{"formula": "monoclinic ScTeS2", "sg": "P21/m", "xc": "r2SCAN+D3(BJ)", "mean distance from S to its 5 nearest neighbours [Å]": 2.733}
{"formula": "BaCu2Sb2Se6", "sg": "P-1", "case": "(010) surface, 6.8 Å film", "xc": "DFT-PBEsol", "surface energy [J/m²]": 0.10}
{"formula": "monoclinic ordered In0.5Ga0.25Al0.25P", "sg": "Pc", "case": "neutral point defect In(P) (next to 1 Al, 2 Ga and 1 In), 32-atom cell", "xc": "mBEEF", "remark": "doubtful: the moment doesn't fit the electron count, so bands are partly filled on this k-mesh", "net spin moment of the cell [μB]": 1.333, "largest spin moment on one atom [μB]": 0.211}
{"formula": "orthorhombic UVC2(100) slab", "sg": "Pnma", "case": "13.8 Å film", "xc": "DFT-PBEsol", "surface energy [J/m²]": 3.58}
{"formula": "Mg2Pb3S3Se2", "sg": "R3m", "xc": "PET-OMAD-S (machine-learned potential)", "elastic constant C44 [GPa]": 40.47, "Poisson's ratio (Hill average)": 0.287, "longitudinal speed of sound in a polycrystal [km/s]": 3.796, "transverse speed of sound in a polycrystal [km/s]": 2.075, "elastic Debye temperature [K]": 240.9}
{"formula": "tetragonal LaAu2GaSn(100) slab", "sg": "P4/nmm", "case": "9.1 Å film", "xc": "DFT-HSE06", "calculated band gap [eV]": 0.00}
{"formula": "trigonal BaAl2Ti2O8", "sg": "P-3", "case": "neutral point defect V(Ti), 26-atom cell", "xc": "DFT-PBEsol", "net spin moment of the cell [μB]": 4, "largest spin moment on one atom [μB]": 0.856}
{"formula": "CaMnRuSi2", "sg": "I-4m2", "case": "Ga substituting for Si, 1 in 10", "xc": "DFT-r2SCAN", "substitution energy [eV]": 0.79}
{"formula": "tetragonal ordered AlAs0.25Sb0.75", "sg": "I-42m", "xc": "DFT-PBEsol", "transverse speed of sound in a polycrystal [km/s]": 2.737, "elastic Debye temperature [K]": 300.2}
{"formula": "pyrite-type palladium pernitride", "case": "point defect Y(Pd), 1 in 8", "xc": "DFT-r2SCAN", "remark": "doubtful", "substitution energy [eV]": -3.56}
{"formula": "YTaCo4B4", "sg": "P4/mmm", "case": "neutral B vacancy (4-fold site), 40-atom cell", "xc": "DFT-r2SCAN", "mean outward shift of the defect site's first shell of neighbours [Å]": 0.014, "largest shift of a host atom [Å]": 0.063}
{"formula": "tetragonal ordered Cd0.875Zn0.125O", "sg": "P4/mmm", "case": "point defect Sb(Cd) (site 3 of 4), 1 in 14", "xc": "DFT-r2SCAN", "density of states within about 0.4 eV of the Fermi level [states/eV per atom]": 0.056}
{"formula": "monoclinic aluminum arsenate(100) slab", "sg": "P21", "case": "8.9 Å film", "xc": "DFT-HSE06", "remark": "doubtful: a missing or small moment may come from starting with too little spin, or none", "ionization potential [eV]": 7.70}
{"formula": "orthorhombic nickel cobaltite", "sg": "Imma", "case": "point defect Zn(Co) (6-fold site), 1 in 8", "xc": "DFT-r2SCAN", "density of states within about 0.4 eV of the Fermi level [states/eV per atom]": 0.412, "spin polarisation near the Fermi level [%]": 15.16, "net spin moment of the cell [μB]": 15.03, "largest spin moment on one atom [μB]": 2.385}
{"formula": "tetragonal CdSn2Te3", "sg": "I4/mmm", "case": "point defect Bi(Sn), 1 in 10", "xc": "DFT-HSE06", "density of states within about 0.4 eV of the Fermi level [states/eV per atom]": 0.147}
{"formula": "tetragonal Pd5BiSe2", "sg": "I4/mmm", "case": "sheet, 3 layers", "xc": "r2SCAN+D3(BJ)", "density of states within about 0.2 eV of the Fermi level [states/eV per atom]": 0.532}
{"formula": "AgInTiS3", "sg": "Cmcm", "xc": "PET-MAD-S 1.6 (machine-learned potential)", "remark": "without LO-TO splitting", "top optical phonon [cm⁻¹]": 371}
{"formula": "orthorhombic Nb14WPt", "sg": "Cmmm", "case": "point defect Mo(Nb) (site 3 of 6), 1 in 28", "xc": "DFT-r2SCAN", "density of states within about 0.4 eV of the Fermi level [states/eV per atom]": 0.958}
{"formula": "MgZn6Se7", "sg": "R3m", "case": "neutral Se vacancy (site 6 of 7), 42-atom cell", "xc": "DFT-r2SCAN", "calculated widest gap near the Fermi level [eV]": 1.875, "calculated gap between filled and empty levels [eV]": 1.875}
{"formula": "HfZrBi", "sg": "Pnma", "case": "(010) surface, 7.8 Å film", "xc": "DFT-HSE06", "calculated band gap [eV]": 0.00}
{"formula": "monoclinic Ta3MoAs3P", "sg": "Cm", "case": "neutral point defect V(Ta) (site 1 of 3), 24-atom cell", "xc": "rev-vdW-DF2", "density of states within about 0.4 eV of the Fermi level [states/eV per atom]": 0.369}
{"formula": "Cu2ZnGeS2Te2", "sg": "Fmm2", "case": "Ga substituting for Ge, 1 in 4", "xc": "SG4", "density of states within about 0.4 eV of the Fermi level [states/eV per atom]": 0.182}
{"formula": "monoclinic TiNi2Si6", "sg": "C2/m", "xc": "TPSS", "density of states within about 0.4 eV of the Fermi level [states/eV per atom]": 0.421}
{"formula": "trigonal CaMgTeSO8", "sg": "P3m1", "xc": "MACE-MPA-0+D3(BJ) (machine-learned potential)", "remark": "doubtful: the cell and its end members may not have kept one structure", "energy of mixing from CaMgS2O8 and CaMgTe2O8 in the P-3m1 structure [meV/atom]": 45.70}